Q: What does DFT (PBE) give for CuRu3 (space group Pm-3m, no. 221)?
A: The near-Fermi-level density of states (DOS, window half-width ≈ 0.2 eV) is 1.397 states/eV per atom, the ⟨v_F⟩ is 3.311 10⁵ m/s, the spin polarisation near the Fermi level is 9.39 % and the largest on-site spin moment is 0.472 Bohr magnetons.